Computed values

Calculations on Ba4CaMg3Ge4 (#6) with GGA-PBEsol yield a mixing energy relative to BaCaGe and BaMgGe in the Pnma structure of 5.769 meV per atom.

Calculations on a neutral Si vacancy (site 1 of 2) in ordered PtGe0.5Si0.5 (#26) (32-atom simulation cell) with r²SCAN yield an average outward breathing displacement of the defect's nearest neighbours of 0.032 angstrom and a largest host-atom relaxation distance of 0.140 angstrom.

Calculations on Au7In3 (#165) with GGA-PBEsol yield a bulk elastic modulus of 126 GPa.

Calculations on RhGa4 (#114) with r²SCAN yield a volume per atom of 16.1 Å³/atom.

With SCAN+rVV10, we obtain for the (010) surface of BeHg5Te6 (Cm) (13.5 Å film) an electron affinity (EA) of 4.47 eV.

With HSE, we obtain for YSi (#63) an elastic-constant Debye temperature T_D of 460.5 K.

Calculations on BaSrUNiO6 (#216) with PBEsol+U yield a bulk elastic modulus of 133 GPa.

Calculations on the (110) surface plane of TiTa2 (#139) (d_slab = 11.6 Å) with HSE yield a density of states N(E) averaged over approximately E_F ± 0.2 eV of 1.109 states/eV per atom.

Calculations on a neutral K interstitial in KNa2BiBr6 (#146) (30-atom host supercell, chemical potentials taken from the elemental phases) with r2SCAN+D3(BJ)-ATM yield a formation energy of -1.00 eV.

Calculations on the (110) surface plane of Ra2SrPtO6 (#225) (d_slab = 6.1 Å) with HSE (remark: doubtful) yield an electron affinity (EA) of 3.95 eV.

Calculations on the (100) surface plane of HfCoSi (#129) (d_slab = 5.5 Å) with r²SCAN yield a vacuum work function of 4.17 eV.

With MS0, we obtain for Ir substituting for Ge in Zr3GeO8 (#121) (on 1 of 4 sublattice sites) (remark: doubtful: it includes the strain energy of another functional's geometry) a ΔE_sub of 5.93 eV.

Calculations on Se substituting for Al in 2H-CuAlO2 (P63/mmc) (1 in 8) with HSE yield a calculated maximum gap around the Fermi energy of 1.099 eV, a calculated HOMO-LUMO gap of 1.099 eV, a net magnetic moment of the simulation cell (spin only) of 1 μ_B and a maximum atom-resolved spin moment of 0.354 μ_B.

With r²SCAN, we obtain for the (010) surface plane of Mn2B (#70) (d_slab = 5.3 Å) (remark: doubtful) a vacuum work function of 3.85 eV.

Calculations on the (100) surface plane of Zr5Ru (#12) (d_slab = 5.1 Å) with r²SCAN yield a vacuum work function of 3.53 eV.

With LDA, we obtain for neutral B at an interstitial site in V2Ru (#139) (27-atom simulation cell) a density of states N(E) averaged over approximately E_F ± 0.4 eV of 0.886 states/eV per atom.